At the ωB97M-V//r2SCAN+rVV10 level, the reaction O-H* + HfCl4 → O-HfCl3* + HCl at a full inhibitor layer of (dimethylamino)trimethylsilane (bound by SiMe3(NMe2) + H* → SiC3H9* + C2H7N; 2.7 per nm²), less one molecule per cell, on amorphous MoO$_{3}$ with 4.1 × 10¹⁴ OH/cm² (model of Mo native oxide) (A = 1.46 nm² per cell) (remark: not checked against measurements; a surface atom is drawn up, over an unknown barrier; one patch of a glass that a learned potential made) shows a reaction energy (from the separated reactants to the adsorbed products) of -0.44 eV and a reaction energy (from the separated reactants to the separated products) of -0.24 eV.
At the HSE06-D3(BJ)//r2SCAN+rVV10 level, the reaction MoCl5 → MoCl4* + Cl* at a full inhibitor layer of (dimethylamino)trimethylsilane (bound by SiMe3(NMe2) + H* → SiC3H9* + C2H7N; 2.5 per nm²), less one molecule per cell, on amorphous HfO2 with 6.7 OH per nm² (1.19 nm² cell) (remark: not checked against measurements; one patch of a glass that a learned potential made) shows a reaction energy (from the separated reactants to the adsorbed products) of -1.34 eV.
According to rev-vdW-DF2//r2SCAN+rVV10, the reaction HfCp2Cl2 → Hf(C5H5)2Cl* + Cl* (HfCp2Cl2 = dichlorobis(cyclopentadienyl)hafnium) at a full inhibitor layer of acetylacetone (enol) (bound by Hacac → C5H7O2* + ½ H2; 2.5 per nm²) on bare Ru(0001) (1.57 nm² cell) (remark: not checked against measurements; other bonds change too; the inhibitors move aside, over an unknown barrier) has a reaction energy (from the separated reactants to the adsorbed products) of -0.49 eV.
At the optB88-vdW//rev-vdW-DF2 level, the reaction Ni(CH2CHCH2)(Cp)* + H* → Ni(CH2CHCH2)* + CpH* on Si-terminated NiSi2(111) (remark: this method puts whole depositions too far uphill) shows a reaction energy (each species adsorbed separately) of -1.51 eV.
At the rev-vdW-DF2 level, AlH(CH$_{3}$)Br(a) → AlHBr(a) + CH$_{3}$(a) at the Al-terminated Al$_{3}$Ta(110) surface (remark: this method puts whole depositions too far uphill) shows a reaction energy (each species adsorbed separately) of 0.70 eV.
According to r2SCAN+rVV10//rev-vdW-DF2, the reaction SiICH2CHCH2* → SiCH2CHCH2* + I* on Si-terminated MnP-type RhSi(011) (axes b < a < c) (remark: not checked against measurements) has a reaction energy (each species adsorbed separately) of 0.02 eV.
According to optB88-vdW//rev-vdW-DF2, the reaction Rh(EtCp)(CO)2* + O* → Rh(CO)2* + cyclo[C(CH2CH3)(O)CHCHCHCH]* on Rh(111) (remark: this method puts whole depositions too far uphill) has a reaction energy (each species adsorbed separately) of 0.44 eV.
At the r2SCAN+rVV10 level, the reaction MoCl5 → MoCl4* + Cl* at a full inhibitor layer of 3-hexyne (bound by hexyne → C6H9* + ½ H2; 3.3 per nm²), less one molecule per cell, on Mo(110) (clean surface) (A = 1.54 nm² per cell) (remark: not checked against measurements; other bonds change too) shows a reaction energy (from the separated reactants to the adsorbed products) of -5.47 eV.
At the optB88-vdW//rev-vdW-DF2 level, the reaction AlCl3F* → AlCl2F* + Cl* on Al/Rh-terminated RhAl(110) (remark: this method puts whole depositions too far uphill) shows a reaction energy (each species adsorbed separately) of -0.22 eV.
According to RPBE//rev-vdW-DF2, *Al(CH$_{3}$CH(CH$_{2}$)CH$_{3}$)3I → *Al(CH$_{3}$CH(CH$_{2}$)CH$_{3}$)2I + *CH$_{3}$CH(CH$_{2}$)CH$_{3}$ on Al$_{3}$Sc(111) (Al/Sc termination) (remark: this method puts whole depositions too far uphill; an adsorbate has partly split) has a reaction energy (each species adsorbed separately) of -0.32 eV.
At the rev-vdW-DF2//r2SCAN+rVV10 level, the reaction RuCpEt(CO)2 → Ru(C5H5)(CO)2* + Et* (opening one of the surface's Si-Si bonds; RuCpEt(CO)2 = dicarbonyl(cyclopentadienyl)(ethyl)ruthenium) on Si(100) (2×1) reconstructed surface with every dimer atom capped by one H (A = 1.18 nm² per cell) (remark: not checked against measurements) shows a reaction energy (from the separated reactants to the adsorbed products) of -1.22 eV.
At the HSE06-D3(BJ)//r2SCAN+rVV10 level, the reaction As (adatom) + Si (top layer) → As (top layer) + Si (adatom) (an adatom's exchange into the top layer) on biaxially strained (+3.0%) clean Si(001)-(2×1) (A = 2.51 nm² per surface cell) (remark: not checked against measurements; a bare dimer is flat rather than buckled in some state; a structure isn't fully relaxed; its electronic state is in doubt; on this stretched face a flat dimer may be lower) shows a reaction energy of -0.29 eV.
At the r2SCAN+rVV10//rev-vdW-DF2 level, the reaction (CH3)3CNH2* → (CH3)3CNH* + H* on Mo/N-terminated β-Mo2N(001) (remark: not checked against measurements) shows a reaction energy (each species adsorbed separately) of -0.28 eV.
According to RPBE//rev-vdW-DF2, the dissociation of adsorbed HF into adsorbed F and adsorbed H on the Si-terminated (111) surface of C54 TiSi$_{2}$ (remark: not checked against measurements) has a reaction energy (each species adsorbed separately) of -1.07 eV.
According to r2SCAN+rVV10, the ligand transfer Cl* + Si(CH3)3(NMe2) → NMe2* + SiCl(CH3)3, which hands NMe2 to a top Ni atom (originally bonded to 5 Cl) on NiCl$_{2}$(10-14) (surface area of 1.44 nm² per cell) (remark: not checked against measurements; its electronic state is in doubt) has a reaction energy (from the separated reactants to the adsorbed products, before desorption) of 0.48 eV.
At the RPBE//rev-vdW-DF2 level, *CH$_{3}$C(C)CH$_{2}$ → *CH$_{3}$C(C)CH + *H on the Al/Co-terminated CoAl(110) facet (remark: not checked against measurements) shows a reaction energy (each species adsorbed separately) of 0.12 eV.
According to r2SCAN+rVV10//rev-vdW-DF2, the reaction CHNH2* → CNH2* + H* on Si-terminated tetragonal WSi2(112) (remark: not checked against measurements; the surface itself rearranges) has a reaction energy (each species adsorbed separately) of -0.15 eV.
According to optB88-vdW//rev-vdW-DF2, the reaction CHNH* → HCN* + H* on N/Ti-terminated TiN(100) (remark: not checked against measurements) has a reaction energy (each species adsorbed separately) of 0.88 eV.
At the optB88-vdW//rev-vdW-DF2 level, MoF* → Mo* + F* on Si-terminated tetragonal MoSi$_{2}$(112) (remark: this method puts whole depositions too far uphill) shows a reaction energy (each species adsorbed separately) of 0.08 eV.
According to r2SCAN+rVV10, the reaction C (second layer) + Ge (top layer) → C (top layer) + Ge (second layer) (direct exchange between the top two layers; the two bonded atoms swap places directly, with no adatom or vacancy to help) on Ge(001)-(2×1)-Cl surface (A = 2.56 nm² per surface cell) (remark: not checked against measurements) has a reaction energy of 0.61 eV.
At the rev-vdW-DF2 level, the reaction CH3Cl* → CH3* + Cl* on W(110) (remark: not checked against measurements) shows a reaction energy (each species adsorbed separately) of -2.43 eV.
At the optB88-vdW//rev-vdW-DF2 level, the dissociation of adsorbed CCHCH$_{2}$CCCHCHC into adsorbed CCHCHCCCH$_{2}$CC and H on Ir(211) (remark: not checked against measurements) shows a reaction energy (each species adsorbed separately) of -0.04 eV.
At the r2SCAN+rVV10 level, the reaction O-H* + Mo(cht)(CO)3 → O-Mo(CO)3(cht·H)* (Mo(cht)(CO)3 = tricarbonyl(cycloheptatriene)molybdenum) at a full inhibitor layer of bis(dimethylamino)dimethylsilane (bound by SiMe2(NMe2)2 + H* → SiC4H12N* + C2H7N; 2.1 per nm²), less one molecule per cell, on amorphous SiO$_{2}$ with 4.1 OH/nm² (A = 1.45 nm² per cell) (remark: not checked against measurements; one patch of a glass that a learned potential made; the reference layer relaxed to a lower form; the slab has a lower form) shows a reaction energy (from the separated reactants to the adsorbed products) of -0.19 eV.
According to RPBE//rev-vdW-DF2, the reaction SiClF* → SiF* + Cl* on Si-terminated NbSi2(10-12) (remark: not checked against measurements) has a reaction energy (each species adsorbed separately) of -0.62 eV.
At the rev-vdW-DF2//r2SCAN+rVV10 level, the reaction O-H* + Ru(tmm)(CO)3 → O-Ru(CO)3(tmm·H)* (Ru(tmm)(CO)3 = tricarbonyl(trimethylenemethane)ruthenium) at a full inhibitor layer of (dimethylamino)trimethylsilane (bound by SiMe3(NMe2) + H* → SiC3H9* + C2H7N; 2.0 per nm²) on β-Si$_{3}$N$_{4}$(0001) surface terminated with 6.0 OH nm⁻² and 6.0 NH nm⁻² (A = 1.50 nm² per cell) (remark: not checked against measurements; the slab has a lower form) shows a reaction energy (from the separated reactants to the adsorbed products) of 1.97 eV.
According to optB88-vdW//rev-vdW-DF2, splitting of Co(CH$_{2}$CCH$_{2}$)(CO)$_{3}$* into co-products Co(CH$_{2}$CCH$_{2}$)(CO)$_{2}$* and CO* on the (0001) face of cobalt (remark: this method puts whole depositions too far uphill) has a reaction energy (each species adsorbed separately) of -0.14 eV.
At the RPBE//rev-vdW-DF2 level, *SiF$_{3}$I → *SiF$_{3}$ + *I on the Ni/Si-terminated NiSi(111) facet (remark: not checked against measurements) shows a reaction energy (each species adsorbed separately) of -1.40 eV.
At the r2SCAN on r2SCAN+rVV10 geometries level, the reaction Si-H + HF → Si-F + H2 of one molecule with one Si-H bond in hydrogenated amorphous silicon carbide (a-SiC:H, 42 at.% H, Si$_{40}$C$_{44}$H$_{60}$ cell) (attack at Si bearing 1 H and 3 C, leaving H attached to 1 Si, one 1.48 Å bond chosen as representative) (remark: the same calculation in r2SCAN+rVV10 missed its lab check on reaction energies; the glass is a bond-switching model) shows a reaction energy (from the free gas and the empty glass, with the by-product removed to the gas, negative if favourable) of -1.26 eV.
According to PBE0-D3(BJ) on r2SCAN+rVV10 geometries, the reaction Si-CH3 + H2O → Si-OH + CH4 of one molecule with one Si-CH3 bond in a-SiCN:H with 39 at.% H (modeled as Si$_{36}$N$_{22}$C$_{28}$H$_{54}$) (one representative site, d(Si–C) = 1.87 Å, attacked Si bound to 2 N + 2 C, leaving C to 3 H + 1 Si, ∠Si–C–X = 110°, 111°, 113°) (remark: the same calculation in r2SCAN+rVV10 missed its lab check on reaction energies; the glass is a bond-switching model) has a reaction energy (from the free gas and the empty glass, with the by-product removed to the gas, negative if favourable) of -1.07 eV.
At the ωB97M-V//r2SCAN+rVV10 level, the reaction O-H* + SiH3Cl → O-SiH3* + HCl on amorphous Si$_{2}$N$_{2}$O with surface coverages of 1.7 nm⁻² for NH$_{2}$, 3.4 nm⁻² for OH and 3.4 nm⁻² for NH (A = 1.18 nm² per cell) (remark: not checked against measurements; its edge-sharing tetrahedra may be unusually reactive; one patch of a glass that a learned potential made; the slab has a lower form) shows a reaction energy (from the separated reactants to the adsorbed products) of -0.36 eV, a reaction energy (from the separated reactants to the separated products) of -0.27 eV and a desorption energy of the gaseous product of 0.09 eV.
According to optB88-vdW//rev-vdW-DF2, the reaction SiBrCl* → SiCl* + Br* on Si-terminated TiSi(210) (axes b < c < a) (remark: not checked against measurements) has a reaction energy (each species adsorbed separately) of -0.03 eV.
According to r2SCAN+rVV10//rev-vdW-DF2, the decomposition of adsorbed NH$_{3}$ to adsorbed NH$_{2}$ and adsorbed H on the nitrogen-terminated (10-11) face of ε-TaN (remark: not checked against measurements) has a reaction energy (each species adsorbed separately) of -1.30 eV.